Computed values

crystal; symmetry; case; functional; remark; result
CdHg4Se2Te3; R3m; -; GAM; -; softest optical mode frequency at q = 0 (negative if unstable) 15.93 1/cm
La3Sb2S; P-3m1; -; DFT-PBEsol; -; "softest optical mode frequency at q = 0 (negative if unstable) 74.65 1/cm; ab-plane electron-phonon resistivity at 300 K 39.43 μΩ cm; phonon-limited resistivity along the c axis at 300 K 58.79 μΩ cm; electron-phonon coupling parameter 0.278; average distance an electron travels between collisions at 300 K 7.247 nm"
monoclinic wolframite-type CuWO4; -; -; DFT-r2SCAN; not the ground state; softest optical mode frequency at q = 0 (negative if unstable) 98.42 1/cm
Mg2ScSn; P4/mmm; -; WC; -; softest optical mode frequency at q = 0 (negative if unstable) 144.7 1/cm
Sb2O2Se; I4/mmm; -; optB88-vdW; -; softest optical mode frequency at q = 0 (negative if unstable) -51.03 1/cm
NbW5Ta2; I4/mmm; -; DFT-HSE06; -; softest optical mode frequency at q = 0 (negative if unstable) 148.1 1/cm
MgCdSi2P4; I-4; +1.2% biaxial strain in the (001) plane; DFT-PBEsol; -; softest optical mode frequency at q = 0 (negative if unstable) 83.59 1/cm
CsCl-type RuAl; -; -3% uniaxial strain along [111]; DFT-HSE06; -; softest optical mode frequency at q = 0 (negative if unstable) 308.1 1/cm
Pd3In; Pm-3m; -; rev-vdW-DF2; -; softest optical mode frequency at q = 0 (negative if unstable) 120.4 1/cm
V2CrFe; Fm-3m; -; vdW-DF; -; softest optical mode frequency at q = 0 (negative if unstable) 240.4 1/cm
Hf5Pt3; P-4m2; -; DFT-PBEsol; -; softest optical mode frequency at q = 0 (negative if unstable) 66.55 1/cm
CaCo3SnGe; P-6m2; on the lattice of CaRh3SnGe; PET-OMat-S (machine-learned potential); -; softest optical mode frequency at q = 0 (negative if unstable) 21.59 1/cm
BaPdZn2Sn; Imm2; at 2 GPa; DFT-r2SCAN; -; softest optical mode frequency at q = 0 (negative if unstable) -40.15 1/cm
In3AlP3Sb; Pmm2; +3% biaxial strain in the (100) plane; DFT-HSE06; -; softest optical mode frequency at q = 0 (negative if unstable) 65.08 1/cm
FeMn4; I4/m; -; SevenNet-0 (machine-learned potential); not the ground state; softest optical mode frequency at q = 0 (negative if unstable) 153.0 1/cm
Rb2Li2Cd2Se3S; C2; -; DFT-PBEsol; -; "softest optical mode frequency at q = 0 (negative if unstable) 48.13 1/cm; mean electronic dielectric constant ε∞ 5.131; zero-frequency electronic refractive index (directional average) 2.265"